Calculated properties

- zincblende Ge₀.₅Si₀.₅ (space group F4̄3m), W_Ge center, ordered host, 1×10²⁰ defects per cm³ in charge state -2, excluding free-carrier scattering: r2SCAN + T-matrix and Boltzmann transport (remark: this method missed its lab check on dopants that give free carriers; the real, disordered material conducts heat much less well) mean phonon-defect scattering rate at 0.5 THz (mass perturbation only) 0.024 ns⁻¹, mean phonon-defect scattering rate at 1 THz (mass perturbation only) 0.50 ns⁻¹, mean phonon-defect scattering rate at 1.5 THz (mass perturbation only) 4.5 ns⁻¹, mean phonon-defect scattering rate at 2 THz (mass perturbation only) 53 ns⁻¹, mean phonon-defect scattering rate at 3 THz (mass perturbation only) 56 ns⁻¹, mean phonon-defect scattering rate at 4 THz (mass perturbation only) 36 ns⁻¹
- zincblende gallium(III) antimonide (space group F4̄3m), W_Ga center, defect conc. 1E20/cm3, q = +1, 2 unpaired e⁻, excl. free-carrier scattering: PBEsol (partly with r2SCAN force constants) + T-matrix and Boltzmann transport (remark: the same calculation in r2SCAN missed its lab check on dopants that give free carriers; leaves out scattering by the defect's spin or reorientation; the host's gap nearly or wholly closes in this functional) mean phonon-defect scattering rate at 0.5 THz (mass perturbation only) 0.072 ns⁻¹, mean phonon-defect scattering rate at 1 THz (mass perturbation only) 4.0 ns⁻¹, mean phonon-defect scattering rate at 1.5 THz (mass perturbation only) 29 ns⁻¹, mean phonon-defect scattering rate at 2 THz (mass perturbation only) 16 ns⁻¹, mean phonon-defect scattering rate at 3 THz (mass perturbation only) 5.0 ns⁻¹
- beta-trisilicon tetranitride, C_N center, 2c site of nitrogen (threefold axis), +1 charge state, off-site relaxed C, no scattering by free carriers, 1·10²⁰ defects per cm³: r2SCAN + T-matrix and Boltzmann transport (remark: this method missed its lab check on dopants that give free carriers; this method makes the pure crystal's conductivity far too high) mean phonon-defect scattering rate at 2 THz (mass perturbation only) 0.00063 ns⁻¹, mean phonon-defect scattering rate at 3 THz (mass perturbation only) 0.0043 ns⁻¹, mean phonon-defect scattering rate at 4 THz (mass perturbation only) 0.0088 ns⁻¹, mean phonon-defect scattering rate at 6 THz (mass perturbation only) 0.064 ns⁻¹, mean phonon-defect scattering rate at 8 THz (mass perturbation only) 0.34 ns⁻¹, mean phonon-defect scattering rate at 12 THz (mass perturbation only) 2.9 ns⁻¹
- rutile tin(IV) oxide (space group P4₂/mnm), Se_O center, 1×10²⁰ cm⁻³ neutral defects, Se displaced from the lattice site after relaxation: PBEsol (partly with r2SCAN force constants) + T-matrix and Boltzmann transport (remark: the same calculation in r2SCAN missed its lab check) mean phonon-defect scattering rate at 1.5 THz (mass perturbation only) 0.32 ns⁻¹, mean phonon-defect scattering rate at 2 THz (mass perturbation only) 1.4 ns⁻¹, mean phonon-defect scattering rate at 3 THz (mass perturbation only) 18 ns⁻¹, mean phonon-defect scattering rate at 4 THz (mass perturbation only) 16 ns⁻¹, mean phonon-defect scattering rate at 6 THz (mass perturbation only) 14 ns⁻¹, mean phonon-defect scattering rate at 8 THz (mass perturbation only) 35 ns⁻¹